Relaxed structures from a DFT study of the etch step (*O)3Si(OH) + HF(g) + NH3(g) → (*O)2SiF(OH) + *OH + NH3(g) (HF breaking the Si-O back bond, with NH3 as the proton's relay) on α-quartz SiO2(10-10) with 7.6 vicinal silanols per nm²

They can include metastable forms, forms that only their symmetry keeps from distorting, and reference structures, such as a clean host or a free molecule. Many lattices were held, and may come from another functional. Learned potentials proposed many of the starting structures, and made any amorphous part.

A slab (1 F, 24 H, 1 N, 70 O and 30 Si atoms), relaxed in r2SCAN+rVV10 with the first 50 atoms held:
126
Lattice="11.1211 0 0 0.9374 11.7659 0 0 0 25" pbc="T T F"
O 2.27 1.44 6
O 9.13 3.794 6
O 4.869 6.147 6
O 11.729 8.5 6
O 7.468 10.853 6
H 9.507 0.821 6.15
H 1.326 1.627 6.058
H 5.245 3.174 6.15
H 8.186 3.98 6.058
H 0.985 5.527 6.15
H 3.925 6.333 6.058
H 7.845 7.88 6.15
H 10.785 8.686 6.058
H 3.584 10.234 6.15
H 6.524 11.04 6.058
O 10.154 1.363 6.607
O 5.893 3.716 6.607
O 1.633 6.069 6.607
O 8.493 8.422 6.607
O 4.232 10.776 6.607
Si 2.844 0.477 7.166
Si 9.704 2.83 7.166
Si 5.443 5.183 7.166
Si 1.182 7.536 7.166
Si 8.042 9.889 7.166
O 4.239 1.069 7.729
O 11.099 3.422 7.729
O 6.838 5.776 7.729
O 2.577 8.129 7.729
O 9.437 10.482 7.729
O 1.736 0.404 8.335
O 8.596 2.757 8.335
O 4.335 5.111 8.335
O 11.195 7.464 8.335
O 6.935 9.817 8.335
O 6.589 1.14 8.897
O 2.328 3.493 8.897
O 9.188 5.846 8.897
O 4.928 8.199 8.897
O 11.788 10.553 8.897
Si 5.005 1.33 9.123
Si 0.744 3.684 9.123
Si 7.604 6.037 9.123
Si 3.343 8.39 9.123
Si 10.203 10.743 9.123
Si 8.002 1.723 9.425
Si 3.741 4.076 9.425
Si 10.601 6.429 9.425
Si 6.34 8.782 9.425
Si 2.079 11.135 9.425
O 9.008 0.484 9.653
O 4.741 2.833 9.655
O 0.483 5.188 9.654
O 7.347 7.544 9.651
O 3.086 9.897 9.65
O 4.472 0.282 10.229
O 11.328 2.635 10.225
O 7.023 4.98 10.193
O 2.779 7.34 10.216
O 9.642 9.695 10.217
O 0.969 0.157 10.821
O 7.793 2.507 10.815
O 3.528 4.86 10.818
O 10.384 7.21 10.82
O 6.151 9.563 10.823
Si 0.649 1.632 11.403
Si 7.432 3.978 11.384
Si 3.209 6.335 11.405
Si 10.104 8.695 11.398
Si 5.907 11.053 11.394
O 11.486 9.261 12.025
O 7.286 11.608 12.04
O 1.984 2.191 12.138
O 8.743 4.559 12.122
O 4.539 6.915 12.11
O 10.523 1.514 12.418
O 6.163 3.851 12.372
O 1.979 6.217 12.448
O 8.943 8.633 12.509
O 4.741 10.992 12.509
O 6.946 7.02 13.108
O 2.725 9.372 13.149
O 11.117 4.612 13.241
Si 1.138 9.591 13.397
O 9.57 11.707 13.401
Si 7.046 0.198 13.456
O 4.301 2.309 13.46
Si 2.711 2.546 13.539
Si 9.544 4.878 13.483
Si 5.384 7.221 13.453
Si 1.413 5.285 13.648
Si 4.142 9.985 13.619
Si 10.093 0.585 13.672
Si 5.774 2.966 13.673
Si 8.342 7.655 13.659
O 6.818 1.745 13.826
O 0.96 11.137 13.84
O 2.461 4.088 13.933
O 9.356 6.42 13.906
O 5.144 8.763 13.912
O 7.378 11.017 14.647
O 2.147 1.556 14.722
O 9.05 3.879 14.685
O 4.959 6.234 14.663
H 0.692 7.752 14.701
O 11.716 8.739 14.662
H 6.466 11.16 14.929
H 3.688 11.748 14.937
O 10.26 1.46 15.028
H 1.203 1.623 14.957
H 9.821 2.341 15.021
O 5.988 3.845 15.007
H 8.119 3.928 14.965
H 5.598 4.758 14.984
O 1.201 6.182 14.974
H 7.891 9.363 15.007
O 4.041 10.826 15.021
O 8.165 8.429 15.053
H 4.284 6.534 15.349
H 2.011 6.389 15.542
H 1.531 9.254 16.222
F 3.197 6.914 16.296
H 3.06 9.921 16.317
H 2.816 8.238 16.646
N 2.413 9.248 16.761
H 2.251 9.486 17.733

A slab (20 H, 70 O and 30 Si atoms), relaxed in r2SCAN+rVV10 with the first 50 atoms held:
120
Lattice="11.1211 0 0 0.9374 11.7659 0 0 0 25" pbc="T T F"
O 2.27 1.44 6
O 9.13 3.794 6
O 4.869 6.147 6
O 11.729 8.5 6
O 7.468 10.853 6
H 9.507 0.821 6.15
H 1.326 1.627 6.058
H 5.245 3.174 6.15
H 8.186 3.98 6.058
H 0.985 5.527 6.15
H 3.925 6.333 6.058
H 7.845 7.88 6.15
H 10.785 8.686 6.058
H 3.584 10.234 6.15
H 6.524 11.04 6.058
O 10.154 1.363 6.607
O 5.893 3.716 6.607
O 1.633 6.069 6.607
O 8.493 8.422 6.607
O 4.232 10.776 6.607
Si 2.844 0.477 7.166
Si 9.704 2.83 7.166
Si 5.443 5.183 7.166
Si 1.182 7.536 7.166
Si 8.042 9.889 7.166
O 4.239 1.069 7.729
O 11.099 3.422 7.729
O 6.838 5.776 7.729
O 2.577 8.129 7.729
O 9.437 10.482 7.729
O 1.736 0.404 8.335
O 8.596 2.757 8.335
O 4.335 5.111 8.335
O 11.195 7.464 8.335
O 6.935 9.817 8.335
O 6.589 1.14 8.897
O 2.328 3.493 8.897
O 9.188 5.846 8.897
O 4.928 8.199 8.897
O 11.788 10.553 8.897
Si 5.005 1.33 9.123
Si 0.744 3.684 9.123
Si 7.604 6.037 9.123
Si 3.343 8.39 9.123
Si 10.203 10.743 9.123
Si 8.002 1.723 9.425
Si 3.741 4.076 9.425
Si 10.601 6.429 9.425
Si 6.34 8.782 9.425
Si 2.079 11.135 9.425
O 3.085 9.896 9.65
O 9.007 0.484 9.65
O 4.744 2.836 9.655
O 0.487 5.191 9.653
O 7.343 7.542 9.653
O 4.466 0.28 10.216
O 11.307 2.64 10.218
O 7.032 4.984 10.204
O 2.794 7.345 10.232
O 9.663 9.696 10.23
O 0.95 0.16 10.814
O 7.793 2.506 10.816
O 3.513 4.85 10.82
O 10.391 7.211 10.821
O 6.143 9.564 10.822
Si 0.596 1.623 11.399
Si 7.436 3.974 11.391
Si 3.176 6.315 11.41
Si 10.147 8.702 11.41
Si 5.846 11.047 11.399
O 11.538 9.249 12.028
O 8.744 4.548 12.146
O 7.189 11.6 12.117
O 1.913 2.197 12.151
O 4.494 6.829 12.186
O 10.45 1.504 12.387
O 6.162 3.844 12.375
O 1.921 6.197 12.423
O 4.596 10.981 12.413
O 8.979 8.642 12.523
O 6.958 7.011 13.056
O 11.099 4.607 13.332
O 2.711 9.344 13.327
O 4.268 2.272 13.39
Si 5.413 7.287 13.411
O 9.512 11.709 13.422
Si 6.988 0.189 13.515
Si 2.682 2.521 13.531
Si 9.517 4.877 13.52
Si 1.11 9.585 13.461
Si 5.722 2.945 13.649
Si 1.419 5.261 13.641
Si 8.342 7.665 13.645
Si 4.141 10.028 13.64
Si 10.045 0.582 13.662
O 5.228 8.839 13.792
O 0.927 11.153 13.806
O 6.777 1.75 13.87
O 2.49 4.086 13.905
O 9.337 6.423 13.929
O 2.141 1.567 14.74
O 9.006 3.891 14.721
O 4.935 6.419 14.742
O 11.558 8.754 14.658
O 7.34 11.023 14.722
H 11.739 7.807 14.789
H 5.454 4.751 14.932
O 10.237 1.468 15.007
H 1.193 1.587 14.968
H 9.785 2.338 15.022
O 5.84 3.853 14.985
H 8.075 3.93 14.991
O 1.296 6.166 14.998
O 8.05 8.408 15.036
H 7.843 9.363 15.014
O 4.261 10.871 15.017
H 6.401 11.101 14.962
H 3.81 11.742 15.038
H 2.126 6.322 15.461
H 5.222 6.833 15.565

A slab (1 F, 24 H, 1 N, 70 O and 30 Si atoms), relaxed in r2SCAN+rVV10 with the first 50 atoms held:
126
Lattice="11.1211 0 0 0.9374 11.7659 0 0 0 25" pbc="T T F"
O 2.27 1.44 6
O 9.13 3.794 6
O 4.869 6.147 6
O 11.729 8.5 6
O 7.468 10.853 6
H 9.507 0.821 6.15
H 1.326 1.627 6.058
H 5.245 3.174 6.15
H 8.186 3.98 6.058
H 0.985 5.527 6.15
H 3.925 6.333 6.058
H 7.845 7.88 6.15
H 10.785 8.686 6.058
H 3.584 10.234 6.15
H 6.524 11.04 6.058
O 10.154 1.363 6.607
O 5.893 3.716 6.607
O 1.633 6.069 6.607
O 8.493 8.422 6.607
O 4.232 10.776 6.607
Si 2.844 0.477 7.166
Si 9.704 2.83 7.166
Si 5.443 5.183 7.166
Si 1.182 7.536 7.166
Si 8.042 9.889 7.166
O 4.239 1.069 7.729
O 11.099 3.422 7.729
O 6.838 5.776 7.729
O 2.577 8.129 7.729
O 9.437 10.482 7.729
O 1.736 0.404 8.335
O 8.596 2.757 8.335
O 4.335 5.111 8.335
O 11.195 7.464 8.335
O 6.935 9.817 8.335
O 6.589 1.14 8.897
O 2.328 3.493 8.897
O 9.188 5.846 8.897
O 4.928 8.199 8.897
O 11.788 10.553 8.897
Si 5.005 1.33 9.123
Si 0.744 3.684 9.123
Si 7.604 6.037 9.123
Si 3.343 8.39 9.123
Si 10.203 10.743 9.123
Si 8.002 1.723 9.425
Si 3.741 4.076 9.425
Si 10.601 6.429 9.425
Si 6.34 8.782 9.425
Si 2.079 11.135 9.425
O 0.485 5.191 9.647
O 9.005 0.484 9.653
O 4.746 2.836 9.656
O 7.347 7.542 9.653
O 3.082 9.896 9.652
O 4.429 0.275 10.202
O 7.025 4.98 10.198
O 2.809 7.344 10.231
O 9.661 9.689 10.209
O 0.219 2.648 10.251
O 0.927 0.156 10.817
O 7.787 2.507 10.818
O 3.536 4.857 10.823
O 10.421 7.217 10.82
O 6.13 9.556 10.817
Si 0.582 1.611 11.437
Si 7.532 4.003 11.372
Si 3.257 6.34 11.411
Si 10.137 8.705 11.388
Si 5.782 11.028 11.385
O 8.91 4.603 11.964
O 4.613 6.876 12.11
O 11.493 9.266 12.074
O 7.112 11.598 12.098
O 1.886 2.111 12.253
O 10.427 1.495 12.419
O 8.92 8.639 12.436
O 4.54 10.888 12.403
O 6.409 3.955 12.528
O 2.031 6.267 12.462
O 4.347 2.383 13.087
O 11.209 4.588 13.187
O 6.989 7.048 13.245
O 9.471 11.612 13.279
Si 9.643 4.905 13.366
O 2.646 9.344 13.433
Si 6.963 0.134 13.47
Si 2.788 2.55 13.505
Si 5.399 7.232 13.48
Si 1.061 9.612 13.497
Si 5.774 2.934 13.606
Si 1.486 5.285 13.623
Si 8.428 7.672 13.631
Si 9.943 0.574 13.668
Si 4.111 9.992 13.687
O 9.468 6.447 13.801
O 6.767 1.69 13.855
O 2.555 4.111 13.895
O 5.141 8.767 13.894
O 11.955 11.152 13.894
O 9.052 3.953 14.561
H 5.234 5.362 14.733
O 4.909 6.301 14.715
O 11.573 8.629 14.666
O 7.354 10.94 14.678
O 2.466 1.653 14.824
H 8.171 4.14 14.908
H 0.965 7.044 14.924
H 10.643 8.74 14.929
H 6.421 11.008 14.948
H 2.946 0.037 14.989
O 9.845 1.409 15.032
H 9.559 2.339 14.962
O 5.664 3.793 14.981
O 1.304 6.118 15.006
O 8.518 8.495 15.024
H 8.083 9.376 15.024
O 4.274 10.895 15.016
H 2.894 2.09 15.616
H 4.998 3.425 15.67
H 2.368 5.696 16.337
H 3.978 5.989 16.31
F 3.87 3.027 16.497
H 3.464 4.41 16.743
N 3.254 5.471 16.829
H 3.222 5.762 17.799

A slab (20 H, 70 O and 30 Si atoms), relaxed in r2SCAN+rVV10 with the first 50 atoms held:
120
Lattice="11.1211 0 0 0.9374 11.7659 0 0 0 25" pbc="T T F"
O 2.27 1.44 6
O 9.13 3.794 6
O 4.869 6.147 6
O 11.729 8.5 6
O 7.468 10.853 6
H 9.507 0.821 6.15
H 1.326 1.627 6.058
H 5.245 3.174 6.15
H 8.186 3.98 6.058
H 0.985 5.527 6.15
H 3.925 6.333 6.058
H 7.845 7.88 6.15
H 10.785 8.686 6.058
H 3.584 10.234 6.15
H 6.524 11.04 6.058
O 10.154 1.363 6.607
O 5.893 3.716 6.607
O 1.633 6.069 6.607
O 8.493 8.422 6.607
O 4.232 10.776 6.607
Si 2.844 0.477 7.166
Si 9.704 2.83 7.166
Si 5.443 5.183 7.166
Si 1.182 7.536 7.166
Si 8.042 9.889 7.166
O 4.239 1.069 7.729
O 11.099 3.422 7.729
O 6.838 5.776 7.729
O 2.577 8.129 7.729
O 9.437 10.482 7.729
O 1.736 0.404 8.335
O 8.596 2.757 8.335
O 4.335 5.111 8.335
O 11.195 7.464 8.335
O 6.935 9.817 8.335
O 6.589 1.14 8.897
O 2.328 3.493 8.897
O 9.188 5.846 8.897
O 4.928 8.199 8.897
O 11.788 10.553 8.897
Si 5.005 1.33 9.123
Si 0.744 3.684 9.123
Si 7.604 6.037 9.123
Si 3.343 8.39 9.123
Si 10.203 10.743 9.123
Si 8.002 1.723 9.425
Si 3.741 4.076 9.425
Si 10.601 6.429 9.425
Si 6.34 8.782 9.425
Si 2.079 11.135 9.425
O 9.004 0.483 9.656
O 4.745 2.836 9.656
O 0.484 5.189 9.651
O 7.347 7.542 9.651
O 3.084 9.897 9.651
O 4.461 0.285 10.222
O 11.291 2.632 10.204
O 7.031 4.986 10.215
O 2.798 7.34 10.225
O 9.667 9.693 10.22
O 0.934 0.155 10.816
O 7.776 2.503 10.821
O 3.539 4.855 10.823
O 10.414 7.211 10.821
O 6.154 9.571 10.816
Si 0.581 1.624 11.39
Si 7.488 3.987 11.393
Si 3.278 6.346 11.408
Si 10.135 8.697 11.396
Si 5.815 11.037 11.402
O 8.845 4.563 12.049
O 4.665 6.906 12.025
O 1.901 2.2 12.128
O 11.496 9.253 12.078
O 7.142 11.598 12.15
O 10.44 1.5 12.388
O 8.92 8.626 12.449
O 4.548 10.932 12.393
O 6.297 3.88 12.493
O 2.101 6.268 12.509
O 11.239 4.617 13.139
O 4.276 2.264 13.278
O 6.993 7.001 13.266
Si 9.678 4.899 13.388
Si 5.397 7.244 13.437
O 2.679 9.344 13.413
O 9.494 11.699 13.421
Si 6.964 0.145 13.539
Si 2.692 2.53 13.487
Si 1.091 9.594 13.49
Si 5.716 2.904 13.634
Si 8.423 7.651 13.645
Si 10.02 0.594 13.667
Si 1.508 5.305 13.672
Si 4.143 9.995 13.657
O 9.47 6.434 13.822
O 5.218 8.809 13.792
O 0.888 11.154 13.848
O 6.734 1.698 13.94
O 2.524 4.068 13.926
O 9.165 3.927 14.613
O 4.759 6.404 14.648
O 2.208 1.544 14.703
O 11.609 8.656 14.682
O 7.361 10.941 14.736
H 5.027 5.479 14.782
H 10.675 8.74 14.935
O 10.191 1.477 15.011
H 1.277 1.58 14.982
H 9.805 2.379 14.985
O 5.655 3.85 14.977
H 8.335 4.159 15.043
H 1.036 7.014 15.026
O 8.511 8.479 15.032
H 8.073 9.356 15.043
O 4.331 10.875 15.007
H 6.411 10.952 14.956
H 3.888 11.749 15.011
O 1.295 6.073 15.058
H 5.244 3.477 15.763

A slab (1 F, 24 H, 1 N, 70 O and 30 Si atoms), relaxed in r2SCAN+rVV10 with the first 50 atoms held:
126
Lattice="11.1211 0 0 0.9374 11.7659 0 0 0 25" pbc="T T F"
O 2.27 1.44 6
O 9.13 3.794 6
O 4.869 6.147 6
O 11.729 8.5 6
O 7.468 10.853 6
H 9.507 0.821 6.15
H 1.326 1.627 6.058
H 5.245 3.174 6.15
H 8.186 3.98 6.058
H 0.985 5.527 6.15
H 3.925 6.333 6.058
H 7.845 7.88 6.15
H 10.785 8.686 6.058
H 3.584 10.234 6.15
H 6.524 11.04 6.058
O 10.154 1.363 6.607
O 5.893 3.716 6.607
O 1.633 6.069 6.607
O 8.493 8.422 6.607
O 4.232 10.776 6.607
Si 2.844 0.477 7.166
Si 9.704 2.83 7.166
Si 5.443 5.183 7.166
Si 1.182 7.536 7.166
Si 8.042 9.889 7.166
O 4.239 1.069 7.729
O 11.099 3.422 7.729
O 6.838 5.776 7.729
O 2.577 8.129 7.729
O 9.437 10.482 7.729
O 1.736 0.404 8.335
O 8.596 2.757 8.335
O 4.335 5.111 8.335
O 11.195 7.464 8.335
O 6.935 9.817 8.335
O 6.589 1.14 8.897
O 2.328 3.493 8.897
O 9.188 5.846 8.897
O 4.928 8.199 8.897
O 11.788 10.553 8.897
Si 5.005 1.33 9.123
Si 0.744 3.684 9.123
Si 7.604 6.037 9.123
Si 3.343 8.39 9.123
Si 10.203 10.743 9.123
Si 8.002 1.723 9.425
Si 3.741 4.076 9.425
Si 10.601 6.429 9.425
Si 6.34 8.782 9.425
Si 2.079 11.135 9.425
O 9.004 0.482 9.655
O 4.743 2.835 9.654
O 0.484 5.189 9.651
O 7.348 7.543 9.652
O 3.083 9.896 9.651
O 4.452 0.282 10.223
O 11.311 2.637 10.218
O 7.011 4.98 10.191
O 2.791 7.346 10.231
O 9.665 9.688 10.213
O 0.957 0.163 10.818
O 7.784 2.505 10.815
O 3.531 4.86 10.82
O 10.42 7.213 10.823
O 6.146 9.563 10.819
Si 0.599 1.628 11.405
Si 7.42 3.975 11.382
Si 3.222 6.333 11.414
Si 10.149 8.703 11.388
Si 5.811 11.032 11.402
O 8.742 4.579 12.089
O 4.556 6.9 12.127
O 11.514 9.272 12.055
O 7.14 11.595 12.134
O 1.899 2.21 12.179
O 10.438 1.491 12.378
O 6.181 3.85 12.403
O 4.562 10.896 12.416
O 1.985 6.212 12.454
O 8.958 8.647 12.464
O 11.112 4.588 13.217
O 6.97 7.077 13.172
O 4.249 2.309 13.412
Si 9.543 4.889 13.447
O 2.656 9.351 13.442
O 9.476 11.703 13.409
Si 6.947 0.187 13.523
Si 5.389 7.241 13.472
Si 1.071 9.619 13.482
Si 2.664 2.539 13.566
Si 1.4 5.28 13.639
Si 8.396 7.683 13.634
Si 9.993 0.609 13.661
Si 5.713 2.975 13.693
Si 4.123 10.001 13.696
O 6.745 1.74 13.88
O 9.406 6.442 13.859
O 5.147 8.776 13.908
O 11.979 11.166 13.869
O 2.428 4.086 13.987
O 9.003 3.936 14.665
O 4.947 6.3 14.708
O 11.554 8.663 14.655
O 7.333 10.99 14.726
O 2.129 1.549 14.752
H 5.333 5.358 14.759
H 8.07 4.003 14.931
H 0.903 7.065 14.919
H 10.623 8.786 14.905
H 2.902 0.011 15.04
O 10.151 1.505 14.999
H 1.189 1.585 14.999
H 9.717 2.386 14.99
O 5.81 3.923 14.977
O 1.242 6.142 15.005
O 8.439 8.514 15.022
H 8.011 9.398 15.017
O 4.282 10.9 15.033
H 6.397 11.056 14.986
H 5.174 3.634 15.986
H 3.971 6.208 16.147
H 2.399 5.769 16.366
N 3.327 5.741 16.818
F 4.515 3.467 16.873
H 3.702 4.745 16.923
H 3.313 6.222 17.71

A slab (20 H, 70 O and 30 Si atoms), relaxed in r2SCAN+rVV10 with the first 50 atoms held:
120
Lattice="11.1211 0 0 0.9374 11.7659 0 0 0 25" pbc="T T F"
O 2.27 1.44 6
O 9.13 3.794 6
O 4.869 6.147 6
O 11.729 8.5 6
O 7.468 10.853 6
H 9.507 0.821 6.15
H 1.326 1.627 6.058
H 5.245 3.174 6.15
H 8.186 3.98 6.058
H 0.985 5.527 6.15
H 3.925 6.333 6.058
H 7.845 7.88 6.15
H 10.785 8.686 6.058
H 3.584 10.234 6.15
H 6.524 11.04 6.058
O 10.154 1.363 6.607
O 5.893 3.716 6.607
O 1.633 6.069 6.607
O 8.493 8.422 6.607
O 4.232 10.776 6.607
Si 2.844 0.477 7.166
Si 9.704 2.83 7.166
Si 5.443 5.183 7.166
Si 1.182 7.536 7.166
Si 8.042 9.889 7.166
O 4.239 1.069 7.729
O 11.099 3.422 7.729
O 6.838 5.776 7.729
O 2.577 8.129 7.729
O 9.437 10.482 7.729
O 1.736 0.404 8.335
O 8.596 2.757 8.335
O 4.335 5.111 8.335
O 11.195 7.464 8.335
O 6.935 9.817 8.335
O 6.589 1.14 8.897
O 2.328 3.493 8.897
O 9.188 5.846 8.897
O 4.928 8.199 8.897
O 11.788 10.553 8.897
Si 5.005 1.33 9.123
Si 0.744 3.684 9.123
Si 7.604 6.037 9.123
Si 3.343 8.39 9.123
Si 10.203 10.743 9.123
Si 8.002 1.723 9.425
Si 3.741 4.076 9.425
Si 10.601 6.429 9.425
Si 6.34 8.782 9.425
Si 2.079 11.135 9.425
O 9.004 0.483 9.657
O 4.745 2.835 9.657
O 0.484 5.188 9.651
O 7.347 7.542 9.651
O 3.085 9.897 9.65
O 4.461 0.286 10.224
O 11.293 2.632 10.205
O 7.029 4.986 10.214
O 2.797 7.341 10.225
O 9.666 9.693 10.22
O 0.935 0.155 10.816
O 7.776 2.502 10.821
O 3.541 4.858 10.822
O 10.413 7.211 10.821
O 6.153 9.569 10.817
Si 0.584 1.623 11.391
Si 7.482 3.986 11.392
Si 3.272 6.347 11.41
Si 10.134 8.697 11.396
Si 5.815 11.036 11.402
O 4.654 6.909 12.036
O 1.904 2.197 12.129
O 8.835 4.562 12.055
O 11.495 9.254 12.077
O 7.144 11.593 12.15
O 10.442 1.499 12.389
O 8.919 8.626 12.45
O 4.55 10.932 12.396
O 6.283 3.878 12.483
O 2.087 6.265 12.501
O 11.23 4.611 13.147
O 4.275 2.258 13.297
O 6.988 7.006 13.262
Si 9.669 4.897 13.394
Si 5.393 7.247 13.444
O 2.679 9.342 13.408
O 9.496 11.696 13.42
Si 6.967 0.146 13.537
Si 2.689 2.531 13.492
Si 1.091 9.595 13.488
Si 5.717 2.904 13.633
Si 8.42 7.652 13.644
Si 10.022 0.593 13.667
Si 1.502 5.304 13.669
Si 4.139 9.998 13.66
O 9.465 6.434 13.822
O 5.214 8.813 13.801
O 0.891 11.154 13.847
O 6.742 1.702 13.929
O 2.526 4.072 13.917
O 9.155 3.925 14.618
O 2.192 1.553 14.709
O 4.765 6.407 14.659
O 11.611 8.656 14.68
O 7.36 10.952 14.741
H 5.035 5.483 14.794
H 10.678 8.741 14.936
O 10.188 1.476 15.012
H 1.261 1.595 14.985
H 9.8 2.377 14.987
O 5.677 3.852 14.976
H 8.304 4.133 15.021
H 1.039 7.014 15.025
O 8.505 8.48 15.032
H 8.067 9.356 15.046
O 4.313 10.881 15.009
H 6.411 10.966 14.958
H 3.868 11.754 15.012
O 1.295 6.073 15.055
H 5.313 3.467 15.779
